Simulation summary

1. monoclinic Hf₂ZrO₆ (P2₁/c, monoclinic): r2SCAN density 8.64 g cm⁻³, signed distance to the hull of all other phases (positive above) 0 meV per atom, cohesion energy 7.72 eV per atom
2. trigonal La₅Au₂Bi₃Sb₂ (P3̄m1, trigonal): r2SCAN+rVV10 density 8.66 g cm⁻³, signed distance to the hull of all other phases (positive above) 43 meV per atom, cohesion energy 4.67 eV per atom, DOS(E_F) 0.45 per eV per atom
3. orthorhombic Tm₃Pt₂Ga₉ (Immm, orthorhombic): r2SCAN density 10.14 g cm⁻³, signed distance to the hull of all other phases (positive above) 21 meV per atom, DOS(E_F) 0.27 per eV per atom
4. tetragonal NaTaN₂ (I4̄2d, tetragonal): r2SCAN density 6.17 g cm⁻³, signed distance to the hull of all other phases (positive above) 33 meV per atom, cohesion energy 5.74 eV per atom
5. orthorhombic BaFeO₄ (barium ferrate) (Pnma, orthorhombic): r2SCAN+rVV10 density 4.80 g cm⁻³, signed distance to the hull of all other phases (positive above) 9 meV per atom, cohesion energy 5.04 eV per atom
6. orthorhombic YZrCu₂ (Amm2, orthorhombic): PBEsol density 6.83 g cm⁻³, signed distance to the hull of all other phases (positive above) 80 meV per atom, DOS(E_F) 1.24 per eV per atom
7. Ca2ErTaO6 (Pc): r2SCAN density 6.73 g cm⁻³, signed distance to the hull of all other phases (positive above) 21 meV per atom
8. trigonal K₃Ba₇₀(BO₃)₂₄P₂₃ (P3̄, trigonal): r2SCAN density 4.53 g cm⁻³, signed distance to the hull of all other phases (positive above) 24 meV per atom, cohesion energy 5.46 eV per atom
9. Zn2InS4 (R-3m): r2SCAN+rVV10 density 4.34 g cm⁻³, signed distance to the hull of all other phases (positive above) 175 meV per atom, cohesion energy 3.28 eV per atom, DOS(E_F) 0.48 per eV per atom
10. monoclinic ScNbO₄ (scandium niobate) (C2/m, monoclinic): PBEsol density 4.12 g cm⁻³, signed distance to the hull of all other phases (positive above) 13 meV per atom
11. hexagonal Ca₂BiI (P6₃/mmc, hexagonal): r2SCAN+rVV10 density 4.90 g cm⁻³, cohesion energy 3.46 eV per atom
12. BaAg2GeS4 (I-42m): r2SCAN+rVV10 density 4.95 g cm⁻³, signed distance to the hull of all other phases (positive above) -31 meV per atom, cohesion energy 4.04 eV per atom; vs experiment: density = 4.93 g/cm³ (tetragonal, calculated from X-ray cell)
13. orthorhombic GdSc₂₃Te₁₂Se₂₄ (Pmm2, orthorhombic): r2SCAN+rVV10 density 4.77 g cm⁻³, signed distance to the hull of all other phases (positive above) 37 meV per atom, cohesion energy 5.04 eV per atom
14. monoclinic K₂TaMo₅Te₆ (Pm, monoclinic): r2SCAN density 6.43 g cm⁻³, signed distance to the hull of all other phases (positive above) -4 meV per atom, cohesion energy 4.27 eV per atom, DOS(E_F) 0.28 per eV per atom
15. monoclinic TlSbO₂ (C2/c, monoclinic): r2SCAN+rVV10 density 7.47 g cm⁻³, cohesion energy 3.93 eV per atom
16. orthorhombic Mg₃Hg₂Be₅F₂₀ (Fddd, orthorhombic): r2SCAN density 4.60 g cm⁻³, signed distance to the hull of all other phases (positive above) 55 meV per atom, cohesion energy 4.59 eV per atom